Calculated properties

Q: What does HSE06 ΔSCF give for an added S atom (bonded to 2 Si at 2.15 to 2.18 Å with an angle of 89°; 0.7 Å into the amorphous SiO2 from the interface) at a Si dangling bond (backed by three Si, a model of the Pb1 centre) with added S (charge +1; at the interface) in a stack of SiO2 on Si(001) (remark: atoms' shifts narrowly missed their lab check; one small model of the interface)?
A: The S 2p3/2 peak position in binding energy (zero at the Si VBM, one-point experimental calibration) is 161.62 eV.

Q: What does r2SCAN+rVV10 give for the etch reaction FeF3(s) + HCl(g) → FeF2Cl(g) + HF(g) of bulk crystalline FeF3 (R-3c)?
A: The overall reaction energy per removed atom is 2.66 eV.

Task: estimate the r²SCAN result for He migration by the interstitial mechanism in TiSi2 (Cmcm) (remark: not checked against measurements; reaching this path from the most stable site may cost more).
Answer: diffusion barrier along [001] without ZPE correction 0.82 eV and ZPE-corrected diffusion barrier along [001] 0.77 eV

Task: estimate the r2SCAN+rVV10//rev-vdW-DF2 result for the reaction [CH3][N]1[SiH]2[N]([CH3])[C]12[CH3]* → cyclo[C(CH3)N(CH3)SiHN(CH3)]* on Ni(111) (remark: not checked against measurements).
Answer: energy change of the surface reaction, each species adsorbed on its own 0.62 eV

Q: What does PBE0-D3(BJ)//ωB97X-D3(BJ) give for the vapor-phase ligand metathesis of NiHCl with BH3 giving NiH2 and BH2Cl (remark: not checked against measurements; a ground state's spin is unsure)?
A: The H(products) − H(reactants) at 298 K is 47.4 kJ mol⁻¹.

Task: estimate the LAK on r2SCAN geometries result for an In atom (bonded to 5 O at 2.05 to 2.26 Å) in amorphous In-Ga-Zn-O (In:Ga:Zn = 5:1:3) (melt-quench model no. 5, without defects) (remark: such values missed their lab check, which had only other elements; a learned potential made the glass).
Answer: ¹¹⁵In C_Q 130 MHz

Task: estimate the r2SCAN+rVV10 result for MoCl5 adsorbed on θ-TaN(0001), with a full layer of NH in the places of the next N (coverage 1.12 per nm², intact) (remark: the program warned about an electronic state; an idealized termination).
Answer: deformation energy of the surface 0.10 eV, deformation energy of the adsorbate 0.30 eV, interaction energy (E_int) of the distorted fragments, adsorbate and surface -2.48 eV, nonlocal dispersion contribution to the adsorption energy -0.52 eV, ΔZPE of adsorption 0.00 eV and highest harmonic vibrational frequency of the adsorbate 444 1/cm

Task: estimate the GGA-PBEsol result for a single B-step kink (close-packed step, triangular microfacet) on (111) of Al (aluminium) (Fm-3m) (unreconstructed, from vicinal (13 15 7), kink spacing 9.9 Å, terrace width 8.2 Å, averaged over Al atoms with coordination number 11 (cutoff 3.41 Å)).
Answer: outward displacement from the bulk position normal to the vicinal surface 0.08 Å and average relative bond-length change Δd/d_bulk 0.2 %

Q: What does HISS give for Ag on Sn's site in rutile SnO2 (P42/mnm) (net spin 0 μB at charge +1 and 1 μB at charge 0) (remark: this method missed its lab check)?
A: The (+1/0) charge transition level above the VBM is 1.18 eV and the (+1/0) charge transition level below the CBM is 2.87 eV.

Task: estimate the r²SCAN result for an H atom (neighbours In at 1.79 Å (which has 4 O), Ga at 2.09 Å (4 O); nearest O at 2.38 and 2.52 Å) at interstitial H (charge -1; as H on metal; nearest metals In at 1.8 Å, Ga at 2.1 Å, In at 2.7 Å, In at 2.9 Å and In at 3.3 Å) in amorphous indium gallium oxide with an atomic In:Ga ratio of 3:1 (remark: such values missed their lab check, which had only other elements; a learned potential made the glass; usually not the lowest form at this charge).
Answer: C_Q(²H) 0.047 MHz and quadrupolar asymmetry parameter η_Q 0.30

Q: What does r2SCAN+rVV10 on rev-vdW-DF2 geometries give for an ordered monolayer of the carboxylic acid C7H5F9O2 (R-COOH → RCOO* + ½ H2, R = 1H,1H,2H,2H-perfluorohexyl) on clean W(110) single-crystal surface (surface density 2.83 molecules per nm², 1 in each cell) (remark: not checked against measurements; a carboxylate has bent over, and binds through its carbon too)?
A: The ΔE_rxn per molecule (vs uncoated surface + gas, negative if favourable) is -2.79 eV.

Q: What does LAK on r2SCAN geometries give for a Ga atom (bonded to 4 O; 2.66 Å from the defect) at an O vacancy (charge 0; the missing O was bonded to 2 Ga and 2 Zn; nearest metals Ga at 1.5 Å, Zn at 1.6 Å, Zn at 2.3 Å, Ga at 2.7 Å and Ga at 3.5 Å) in amorphous In-Ga-Zn-O (In:Ga:Zn = 1:3:6) (remark: such values missed their lab check; a learned potential made the glass)?
A: The NQCC C_Q for Ga-71 is -33.0 MHz.

Q: What does RPBE on rescaled r2SCAN geometries give for the Br interstitial in Cu (copper) (Fm-3m) (in equilibrium with Br2 at 1 bar, compound phases excluded) (remark: not checked against measurements; the small cell strains the interstitial, raising its energy)?
A: The common logarithm of the equilibrium Br-to-host atom ratio in solid solution at 100 °C is -72.7, the common logarithm of the equilibrium Br-to-host atom ratio in solid solution at 400 °C is -41.7 and the common logarithm of the equilibrium Br-to-host atom ratio in solid solution at 800 °C is -27.2.

Q: What does r2SCAN+rVV10//rev-vdW-DF2 give for SiHCl3 adsorbed on Si-terminated IrSi(011) (axes b < a < c) precovered with 7.6 Cl per nm² (1.57 nm² cell) (remark: the same calculation in rev-vdW-DF2 missed its lab check on clean surfaces)?
A: The adsorption energy ΔE_ads (exothermic negative) is -0.32 eV and the adsorption energy relative to that on the clean surface (positive = destabilized) is 0.22 eV.

Q: What does DD-PBE0 on HSE06 geometries give for a complex of Al replacing Y and Al replacing Y in cubic yttrium sesquioxide (charge -1, spin 1/2, on the Y site with 6 O at a mean 2.28 Å and the Y site with 6 O at a mean 2.28 Å, about C1 symmetry, nucleus: Y with 6 O at 2.24 to 2.39 Å, 3.83 Å from the atom with the most spin)?
A: The spin density integrated over the atom's Voronoi cell is 0.120 electrons.

Q: What does r²SCAN give for a free-standing [110] NW (diameter 0.56 nm) of Al3Hf (I4/mmm) (D022, Al6Hf2 per repeat unit, i.e. 8 atoms) (remark: partly reconstructed from the ideal cut; magnetic here, unlike the bulk, perhaps spuriously; functionals differ widely on its moments)?
A: The largest local magnetic moment on any atom is 0.27 Bohr magnetons, the algebraically smallest magnetic moment on any atom (largest moment defined as positive) is -0.01 Bohr magnetons and the summed site magnetic moments Σm_i per 8-atom cell is 0.60 Bohr magnetons.

Q: What does r²SCAN give for C replacing O in hexagonal lanthanum sesquioxide (P-3m1) (overall spin moment 1 μB when the defect charge is +1, 2 μB when it is 0, metastable arrangement when it is +1) (remark: one charge is never the lowest (negative U); a lower electronic state was found; the host also self-traps holes; such values missed their lab check)?
A: The PL FWHM (0 K, hole capture, initial charge 0) is 0.39 eV.

Task: estimate the result of a mean-field microkinetic model on r2SCAN+rVV10//rev-vdW-DF2 (worse than guessing on published processes) for thermal ALD of HfN on Hf/N-terminated HfN(100) from HfCpCl3, then (CH3)3CNH2 (doses: 10 Pa for 2 s then 100 Pa for 10 s, with 5 s purges) (remark: this model missed its lab check; the model lacks some of a nitride's states, so a lack of growth may be false; growth from the precursor alone may be false; the model has no sink for the precursor's carbon, so any that stays limits growth; no growth of HfN, with solid C favoured; that may be false, as this functional puts deposition too far uphill).
Answer: net per-cycle Hf growth at 300 °C 0.00 atoms/nm², net per-cycle N growth at 300 °C 0.00 atoms/nm², net per-cycle Hf growth at 400 °C 0.00 atoms/nm² and net per-cycle N growth at 400 °C 0.00 atoms/nm²

Q: What does r2SCAN+rVV10 give for the ligand transfer F* + BCl3 → Cl* + BFCl2, which hands Cl to a top Mg atom (originally bonded to 5 F; already with 1 Cl in place of as many F) on (110) surface of MgF2 (periodic surface cell, 1.58 nm² in area) (remark: this method missed its lab check on barriers; a lower path may exist; the product has a lower form)?
A: The effective activation energy E_a,eff (largest uphill climb from any state to a later one, desorption included) is 1.54 eV.

Q: What does harmonic transition-state theory on rev-vdW-DF2 give for the reaction Ir(CH2CHCH2)3* → Ir(CH2CHCH2)2(CH2CCH2)* + H* on Ir(111) precovered with 5.0 CH3C per nm² (1.61 nm² cell) (remark: this method missed its lab check on clean surfaces' barriers; the barrier may be too low, as DFT didn't follow the whole path)?
A: The log₁₀ of the forward rate constant k_f (s⁻¹) at 200 °C is 10.1, the log₁₀ of the forward rate constant k_f (s⁻¹) at 300 °C is 10.7, the log₁₀ of the forward rate constant k_f (s⁻¹) at 400 °C is 11.1 and the log10 of the reverse rate constant in s⁻¹ at 300 °C, per site at unit coverages is -4.8.

Task: estimate the harmonic transition-state theory on RPBE//rev-vdW-DF2 result for CCO* → C2* + O* on Al/Cu-terminated η2-CuAl(001) (axes b < c < a) (remark: the surface itself rearranges).
Answer: log₁₀ of the forward rate constant k_f (s⁻¹) at 200 °C 0.6, log₁₀ of the forward rate constant k_f (s⁻¹) at 300 °C 2.7, log₁₀ of the forward rate constant k_f (s⁻¹) at 400 °C 4.1 and log10 of the reverse rate constant in s⁻¹ at 300 °C, per site at unit coverages 0.5

Q: What does RPBE//rev-vdW-DF2 give for the reaction Ti(C6H6)2* → Ti(cyclo[CCHCHCHCHCH])(C6H6)* + H* on Si/Ti-terminated Ti5Si3(0001) (remark: this method puts whole depositions too far uphill; the program warned about an electronic state)?
A: The energy change of the surface reaction, each species adsorbed on its own is -1.85 eV.

Task: estimate the r²SCAN result for NbAl3 (I4/mmm) (D022 structure, in tension along [101], other stresses relaxed).
Answer: minimum Nb–Al distance at maximum stress among atoms that are neighbors in the unstrained crystal 2.72 Å, largest separation of initially neighbouring niobium and aluminum atoms at the highest stress reached 3.45 Å, min. Al-Al distance at max. stress (neighbors defined at zero strain) 2.66 Å and longest Al–Al bond length at peak stress (bonds as defined in the unstrained crystal) 3.33 Å

Task: estimate the result of a mean-field microkinetic model on rev-vdW-DF2 (worse than guessing on published processes) for thermal ALD of TiSi on Si-terminated TiSi(210) (axes b < c < a) from TiCpCl3, then Si2H6 (doses: 10 Pa for 2 s then 100 Pa for 10 s, with 5 s purges) (remark: this model missed its lab check; the model has no sink for the precursor's carbon, so any that stays limits growth; some by-products' volatility is assumed; no growth of TiSi, with solid C favoured; that may be false, as this functional puts deposition too far uphill).
Answer: net per-cycle Si growth at 300 °C 0.00 atoms/nm², net per-cycle Ti growth at 300 °C 0.00 atoms/nm², net per-cycle Si growth at 400 °C 0.032 atoms/nm² and net per-cycle Ti growth at 400 °C 0.016 atoms/nm²

Q: What does r2SCAN+rVV10 give for decohesion between adjacent (001) planes in P (elemental phosphorus) (Cmce) (black-P (A17) type, a < c < b, cut between atomic planes 0.76 Å apart) (remark: on a k-mesh that may miss the band edges)?
A: The theoretical E_g (rigid opening δ = 1.05 Å) is 0.00 eV, the theoretical E_g (rigid opening δ = 1.4 Å) is 0.00 eV, the theoretical E_g (rigid opening δ = 1.9 Å) is 0.00 eV, the theoretical E_g (rigid opening δ = 2.6 Å) is 0.00 eV and the theoretical E_g (rigid opening δ = 3.6 Å) is 0.00 eV.

Q: What does r2SCAN+rVV10 with HSE06 band edges give for the Mn interstitial in wurtzite cadmium monosulfide (P63mc) (μ_i = μ_i(pure element) for every species) (remark: a lower state may be missing; not checked against measurements)?
A: The defect formation enthalpy with the Fermi energy at midgap is -0.02 eV and the lowest-formation-energy charge state at midgap is 2 e.

Task: estimate the r2SCAN+rVV10//rev-vdW-DF2 result for the decomposition of HI* to H* and I* on the (110) surface of Mo3Si, Si-terminated and precovered with 6.7 I per nm² (slab area 1.35 × 10⁻¹⁴ cm² per cell) (remark: the same calculation in rev-vdW-DF2 missed its lab check on clean surfaces' barriers; it binds differently on the clean surface).
Answer: transition-state destabilization relative to the clean surface, both energies referenced to the gas (positive = less stable) 0.65 eV

Task: estimate the r2SCAN+rVV10 result for an antiparallel bilayer of Bi2Se3 in AbCaB CbAcB stacking (site letters run upward through the stack, cations lowercase and anions uppercase) (remark: not checked against measurements).
Answer: VB maximum position w.r.t. the vacuum above the slab (at 0.08 of the Γ→K segment) -5.891 eV, VBM weight on layer 1 from the bottom 48 %, VBM weight on layer 2 from the bottom 52 %, conduction band edge at Γ with respect to the vacuum level above the slab -5.009 eV, proportion of the conduction-band-edge state localised in layer 1 from the bottom 55 % and proportion of the conduction-band-edge state localised in layer 2 from the bottom 45 %

Q: What does r2SCAN+rVV10 give for a 6-layer stack of BN in Ab Bc Ab Ca Ab Bc stacking (sites lettered from the bottom, anions in capitals) (remark: not checked against measurements)?
A: The change in average atomic-site electrostatic potential from layer 4 to layer 5 (numbered from the bottom up) is 118.6 mV, the net electron transfer from layer 4 to the overlying layer 5 is -3.25 ×10¹² cm⁻², the change in average atomic-site electrostatic potential from layer 5 to layer 6 (numbered from the bottom up) is 93.9 mV and the net electron transfer from layer 5 to the overlying layer 6 is -2.95 ×10¹² cm⁻².

Task: estimate the optB88-vdW//rev-vdW-DF2 result for the reaction Co(tmeda)Cl* → CoCl* + tmeda* on Co/Si-terminated CoSi2(110) (tmeda: tetramethylethylenediamine) (remark: the same calculation in rev-vdW-DF2 missed its lab check; DFT didn't follow the whole path).
Answer: forward barrier E_a,fwd, referenced to the adsorbed reactant 0.87 eV

Task: estimate the r2SCAN + harmonic transition-state theory result for a single O vacancy near where noncrystalline Al2O3 meets the (11-20) face of ZnO (5.3 Å into the amorphous Al2O3 from interface 1, total charge 0, reaction: the O vacancy + H2 → 2 H on its cations) (remark: one path at one site in one model; only H's modes are counted; no tunnelling; not checked against measurements).
Answer: H/D KIE for the forward step at 125 °C 3.2, H/D KIE for the forward step at 400 °C 2.5, k_H/k_D for the reverse reaction at 125 °C 2.0 and k_H/k_D for the reverse reaction at 400 °C 1.6

Task: estimate the DD-PBE0 on HSE06 geometries result for Co replacing Si in zincblende Si0.5Ge0.5 (an ordered alloy, charge -2, spin 3/2, about Td symmetry, nucleus: Co with 4 Ge at 2.36 Å, part of the defect and with the most spin).
Answer: spin density integrated over the atom's Voronoi cell 2.104 electrons